First-principles data

ωB97M(2)//PBE0-D3(BJ) gives the gas-phase reaction Zr(MeCp)2Me(OMe) + HF → Zr(MeCp)2MeF + MeOH (remark: not checked against measurements) an enthalpy of reaction at 298 K of -46.8 kJ mol⁻¹.
r²SCAN-D4//PBE0-D3(BJ) gives the gas-phase reaction EtCpH → EtCp + H (EtCpH: 1-ethylcyclopentadiene) (remark: not checked against measurements) an enthalpy of reaction at 298 K of 317.5 kJ mol⁻¹.
ωB97M-V//PBE0-D3(BJ) gives the gas-phase reaction Rh(acnac)3 + NH3 → Rh(NH2)(acnac)2 + Hacnac (acnac: 4-methylamino-3-penten-2-onato) (remark: not checked against measurements) an enthalpy of reaction at 298 K of 157.2 kJ mol⁻¹, a ΔGr at 298 K and 1 bar of 130 kJ mol⁻¹, a ΔGr at 500 K and 1 bar of 112 kJ mol⁻¹ and a ΔGr at 700 K and 1 bar of 95 kJ mol⁻¹.
ωB97M(2)//PBE0-D3(BJ) predicts that the gas-phase reaction AsH2(tBu) + HF → AsH(tBu)F + H2 has an enthalpy of reaction at 298 K of -0.4 kJ mol⁻¹.
RPBE//PBE0-D3(BJ) gives the gas-phase reaction AlCpI2 → AlCp + I2 (remark: not checked against measurements) an enthalpy of reaction at 298 K of 248.4 kJ mol⁻¹.
PBE0-D3(BJ)//ωB97X-D3(BJ) predicts that the gas-phase ligand exchange Ru(EtCp)(dmpd) + AlH3 → RuH(dmpd) + AlH2(EtCp) (dmpd: 2,4-dimethylpentadienyl) (remark: not checked against measurements) has a ΔH_rxn at 298 K of 205.6 kJ mol⁻¹.
ωB97M-V//PBE0-D3(BJ) gives the gas-phase reaction V(NEt2)4 → V(NHEt)(NEt2)3 + C2H4 (remark: not checked against measurements) an enthalpy of reaction at 298 K of 76.1 kJ mol⁻¹, a ΔGr at 298 K and 1 bar of 23 kJ mol⁻¹, a ΔGr at 500 K and 1 bar of -13 kJ mol⁻¹ and a ΔGr at 700 K and 1 bar of -49 kJ mol⁻¹.
ωB97M-V//PBE0-D3(BJ) gives the gas-phase reaction VF4 + H2O → VF3(OH) + HF (remark: not checked against measurements) an enthalpy of reaction at 298 K of 22.7 kJ mol⁻¹, a ΔGr at 298 K and 1 bar of 22 kJ mol⁻¹, a ΔGr at 500 K and 1 bar of 21 kJ mol⁻¹ and a ΔGr at 700 K and 1 bar of 19 kJ mol⁻¹.
CCSD(T)//PBE0-D3(BJ) predicts that the gas-phase reaction Pt(CH2CHCH2)2 → PtH(CH2CHCH2) + CH2CCH2 (remark: not checked against measurements) has an enthalpy of reaction at 298 K of 270.4 kJ mol⁻¹.
CCSD(T)//PBE0-D3(BJ) predicts that the gas-phase reaction TiEt4 → TiHEt3 + C2H4 (remark: not checked against measurements) has an enthalpy of reaction at 298 K of 132.0 kJ mol⁻¹.
CCSD(T)//ωB97X-D3(BJ) gives the gas-phase silylation reaction RhH(CO)4 + Si2H6 → Rh(SiH3)(CO)4 + SiH4 (remark: not checked against measurements) a ΔH_rxn at 298 K of -46.4 kJ mol⁻¹.
PW6B95-D3(BJ)//ωB97X-D3(BJ) predicts that the gas-phase oxidative addition Ir(CH2CHCH2)(CO)2 + SiH2Cl2 → Ir(CH2CHCH2)(SiH2Cl)Cl(CO)2 (remark: the same calculation in ωB97M-V missed its lab check on transition metals' reaction enthalpies) has a ΔH_rxn at 298 K of -24.3 kJ mol⁻¹.
PW6B95-D3(BJ)//ωB97X-D3(BJ) gives the gas-phase reaction CH3CH2SH + Si(O)(OSiH3)3 → CH2CH2SH + Si(OH)(OSiH3)3 (second reactant: a molecular model of a non-bridging oxygen, which is an Si-O radical; surface modeled: silica) (remark: not checked against measurements) a ΔH_rxn at 298 K of -84.1 kJ mol⁻¹.
r²SCAN-D4//ωB97X-D3(BJ) gives the gas-phase abstraction Ru(EtCp)(dmpd) + H → Ru(cyclo[C(CHCH3)CHCHCHCH])(dmpd) + H2 (dmpd: 2,4-dimethylpentadienyl) (remark: the same calculation in ωB97M-V missed its lab check on transition metals' reaction enthalpies) a ΔH_rxn at 298 K of -77.9 kJ mol⁻¹.
ωB97M(2)//PBE0-D3(BJ) gives the gas-phase reaction Ba(OiPr)2 → BaH(OiPr) + Me2CO (remark: not checked against measurements) an enthalpy of reaction at 298 K of 219.0 kJ mol⁻¹.
PBE0-D3(BJ)//ωB97X-D3(BJ) gives the reaction of MoO2Br2 with CH3OH to form MoO2(CH3O)Br and HBr in the gas phase (remark: the same calculation in ωB97M-V missed its lab check on transition metals' reaction enthalpies) a ΔH_rxn at 298 K of 12.5 kJ mol⁻¹.
ωB97M-V//PBE0-D3(BJ) gives the gas-phase reaction Al(CH3)F2 → AlF + CH3F (remark: not checked against measurements) an enthalpy of reaction at 298 K of 323.6 kJ mol⁻¹.
rev-vdW-DF2//PBE0-D3(BJ) predicts that the gas-phase reaction SiBr3CH3 → SiBr3 + CH3 (remark: not checked against measurements) has an enthalpy of reaction at 298 K of 351.0 kJ mol⁻¹.
ωB97M(2)//PBE0-D3(BJ) gives the gas-phase reaction Al(C2H5)2Cp → Al(C2H5)Cp + C2H5 (remark: not checked against measurements) an enthalpy of reaction at 298 K of 306.0 kJ mol⁻¹.
PW6B95-D3(BJ)//ωB97X-D3(BJ) gives the gas-phase ligand exchange NbCl5 + SiH3N(CH3)2 → Nb(N(CH3)2)Cl4 + SiH3Cl (remark: not checked against measurements) a ΔH_rxn at 298 K of -45.2 kJ mol⁻¹.
CCSD(T)//PBE0-D3(BJ) gives the gas-phase reaction SiH2Cl2 + HF → SiH2FCl + HCl an enthalpy of reaction at 298 K of -46.5 kJ mol⁻¹.
PBE0-D3(BJ) gives the gas-phase reaction PH2(NiPr2) → PH2(NHiPr) + propene (remark: not checked against measurements) an enthalpy of reaction at 298 K of 72.3 kJ mol⁻¹ and a ΔS of reaction at T = 298 K and p = 1 bar of 189 J/(mol K).
ωB97M-V//ωB97X-D3(BJ) gives the oxidative addition reaction NiCl2 + H2O → NiH(OH)Cl2 in the gas phase (remark: this method missed its lab check on transition metals' reaction enthalpies; spin-contaminated; a species has a lower, rearranged form) a ΔH_rxn at 298 K of 285.7 kJ mol⁻¹, a reaction Gibbs energy ΔrG at 100 °C and 1 bar of 332.7 kJ mol⁻¹, a reaction Gibbs energy ΔrG at 200 °C and 1 bar of 344.9 kJ mol⁻¹, a reaction Gibbs energy ΔrG at 300 °C and 1 bar of 356.8 kJ mol⁻¹ and a reaction Gibbs energy ΔrG at 400 °C and 1 bar of 368.5 kJ mol⁻¹.
ωB97M-V//PBE0-D3(BJ) gives the gas-phase reaction BH2(NEtMe) → BH2(NHMe) + C2H4 (remark: not checked against measurements) an enthalpy of reaction at 298 K of 81.0 kJ mol⁻¹, a ΔGr at 298 K and 1 bar of 35 kJ mol⁻¹, a ΔGr at 500 K and 1 bar of 2 kJ mol⁻¹ and a ΔGr at 700 K and 1 bar of -29 kJ mol⁻¹.